r2SCAN+rVV10 predicts that yttrium-doped wurtzite AlN (33.3% of cation sites) ((0001) film at +1% biaxial strain, one quasi-random Al32Y16N48 cell) has an effective number of nearest neighbors of Al of 3.9, a d_mean(Al), bond length of 1.929 Å, an effective number of nearest neighbors of Y of 4.1, a d_mean(Y), bond length of 2.239 Å, an effective number of nearest neighbors of N of 3.4 and a d_mean(N), bond length of 1.976 Å.
DFT (PBEsol) gives the band of the O-C stretch of C bonded to Mo and O (the lower in wavenumber of 2 such; one mode per cell) at the reacting site after the step Mo(CO)6 → Mo(CO)5* + CO on hydroxylated monoclinic HfO2(-111), with 2.3 terminal OH and 2.3 bridging OH per nm² (1.3 nm² cell) (remark: the product may have lower forms) a mean bond distance of the stretching bonds of 1.172 Å.
DFT (r2SCAN) gives SiGe (F-43m) with Bi on 0.926% of the Ge sites (2.2×10²⁰ cm⁻³) (ordered alloy, periodic array of neutral dopants, at the undoped r2SCAN lattice, site symmetry -43m) (remark: not checked against measurements) a mean Bi nearest-neighbour bond length of 2.637 Å, a Bi off-centering distance of 0.00 Å and a mean nearest-neighbour distance at the substitution site in the pristine host of 2.402 Å.
ωB97M-V/C-PCM//B3LYP-D4 with no outer waters predicts that the aqueous equilibrium [SbF5(H2O)] + F⁻ ⇌ [SbF6]⁻ + H2O (remark: the same calculation in ωB97M-V/SMD missed its lab check) has a log K for binding at 25 °C of 31.7.